Computed values

Task: estimate the r2SCAN meta-GGA result for tetragonal Li₂IrPtCd₂In₂ in P4̄m2.
Answer: states at Fermi level with spin-orbit coupling 0.33 per eV per atom

Q: What does r2SCAN meta-GGA give for tetragonal AgAu₂Bi in P4/mmm?
A: The states at Fermi level with spin-orbit coupling is 0.38 per eV per atom.

Task: estimate the r2SCAN meta-GGA result for orthorhombic Pd₈Au₂P in Immm.
Answer: states at Fermi level with spin-orbit coupling 0.40 per eV per atom

Task: estimate the r2SCAN meta-GGA result for tetragonal Ni₁₂Sn₃Ge in P4/mmm.
Answer: states at Fermi level with spin-orbit coupling 0.45 per eV per atom

Q: What does r2SCAN meta-GGA give for triclinic V₂W₄Mo in P1?
A: The states at Fermi level with spin-orbit coupling is 0.45 per eV per atom.

Task: estimate the r2SCAN meta-GGA result for hexagonal ScCoSn in P6̄2m.
Answer: states at Fermi level with spin-orbit coupling 0.41 per eV per atom

Task: estimate the r2SCAN+rVV10 result for hexagonal FrNbTe₃ in P6₃mc.
Answer: states at Fermi level with spin-orbit coupling 0.20 per eV per atom

Task: estimate the r2SCAN meta-GGA result for RhPtZn4Si2 in P-6m2.
Answer: states at Fermi level with spin-orbit coupling 0.15 per eV per atom and cohesive energy with spin-orbit coupling 3.61 eV/atom

Task: estimate the r2SCAN meta-GGA result for SrPtZn2 in Cmcm.
Answer: states at Fermi level with spin-orbit coupling 0.46 per eV per atom

Q: What does r2SCAN meta-GGA give for ReBe22 in Fd-3m?
A: The states at Fermi level with spin-orbit coupling is 0.15 per eV per atom.

Q: What does r2SCAN meta-GGA give for tetragonal MgMoPt₆ in P4/mmm?
A: The states at Fermi level with spin-orbit coupling is 0.51 per eV per atom.

Task: estimate the r2SCAN meta-GGA result for rhombohedral Ca₃Pt₇Au₂ in R3̄m.
Answer: states at Fermi level with spin-orbit coupling 0.61 per eV per atom

Task: estimate the r2SCAN meta-GGA result for orthorhombic Au₂AgIn in Pmmn.
Answer: states at Fermi level with spin-orbit coupling 0.29 per eV per atom

Task: estimate the r2SCAN meta-GGA result for tetragonal Sc₂Ir₅GeB₂ in P4/mbm.
Answer: states at Fermi level with spin-orbit coupling 0.24 per eV per atom

Task: estimate the r2SCAN meta-GGA result for tetragonal NpSi₂ (neptunium disilicide) in I4₁/amd.
Answer: states at Fermi level with spin-orbit coupling 0.77 per eV per atom

Q: What does r2SCAN meta-GGA give for Hf2NbZn3 in P4/mmm?
A: The states at Fermi level with spin-orbit coupling is 0.30 per eV per atom and the cohesive energy with spin-orbit coupling is 3.94 eV/atom.

Q: What does r2SCAN+rVV10 give for cubic CaRh₄Bi₁₂ in Im3̄?
A: The states at Fermi level with spin-orbit coupling is 0.37 per eV per atom.

Task: estimate the r2SCAN meta-GGA result for SrCaLa2Ir in P4/mmm.
Answer: states at Fermi level with spin-orbit coupling 0.62 per eV per atom

Q: What does r2SCAN meta-GGA give for Yb2ScSbO6 in P21/c?
A: The states at Fermi level with spin-orbit coupling is 0.94 per eV per atom.

Q: What does r2SCAN+U+rVV10 give for NiIBr4 in C2/c?
A: The states at Fermi level with spin-orbit coupling is 0.41 per eV per atom.

Task: estimate the r2SCAN meta-GGA result for tetragonal AgAu₂ in I4/mmm.
Answer: states at Fermi level with spin-orbit coupling 0.27 per eV per atom

Q: What does r2SCAN meta-GGA give for orthorhombic V₃Ni₄Pt₄ in Immm?
A: The states at Fermi level with spin-orbit coupling is 0.98 per eV per atom and the cohesive energy with spin-orbit coupling is 5.19 eV/atom.

Q: What does r2SCAN meta-GGA give for orthorhombic YIr₃Si₂ in Imma?
A: The states at Fermi level with spin-orbit coupling is 0.24 per eV per atom and the cohesive energy with spin-orbit coupling is 6.44 eV/atom.

Task: estimate the r2SCAN meta-GGA result for PtCu5Zn6 in Immm.
Answer: states at Fermi level with spin-orbit coupling 0.26 per eV per atom and cohesive energy with spin-orbit coupling 2.98 eV/atom